Calculated properties

Compound; Symmetry; System; Theory; Result; expt.
NiYC(102) surface; P42/mmc; nonmagnetic calculation; r²SCAN; surface formation energy 1.9 J/m²; -
GaScO3; C2/m; -; DD-r2SCANH with spin-orbit coupling; computed energy gap 6.6 eV; -
Nd2GeBr2; P-3m1; -; r2SCAN+rVV10; formation energy per atom -1.7 eV per atom; -
SnSiTe2(111) surface; Pm; -; r2SCAN+rVV10; surface formation energy 0.3 J/m²; -
BaCdGa4O8; P-31m; -; HSEsol; formation energy per atom -2.1 eV per atom; -
ZnCd2Se3; Imm2; -; phonons at Γ and the response to a field (r2SCAN+rVV10); "static relative permittivity supplied to AMSET 9.8; effective PO phonon energy ħω_PO 27 meV"; -
zinc-blende beryllium sulfide; -; -; DD-RSH-CAM; computed energy gap 4.7 eV; band gap = 5.5 eV
RhPbTe; P21/c; -; r²SCAN; bulk modulus K 89 GPa; -
LiCaP; Pnma; (011) surface; r²SCAN; surface formation energy 1.0 J/m²; -
BeZnTe2; P-4m2; -; r2SCAN+rVV10; "volumetric mass density 5.43 g/cc; E_hull (compound itself excluded from the hull) 18 meV atom⁻¹; atomization energy per atom 3.12 eV per atom"; -
BiLa3O6; Ibca; -; HSE06; V/N 18 Å3/atom; -
Ni5Li3O10; P-1; temperature: 300; HSE06; "fraction of the scattering of heat-carrying phonons arising from four-phonon (4ph) processes in an HSE06 Boltzmann transport calculation at 300 K 14.3 %; HSE06 BTE mean free path Λ_50 at 50% thermal conductivity accumulation at 300 K 20.0 nm"; -